DFT results

Within r2SCAN+U, Ba3Fe2SnO9 (P-3m1) is found to have a field gradient Vzz (Fe) of 0.22 ×10²¹ V/m², a field gradient's asymmetry (Fe) of 0.00, a field gradient Vzz (Sn) of -0.54 ×10²¹ V/m² and a field gradient's asymmetry (Sn) of 0.00.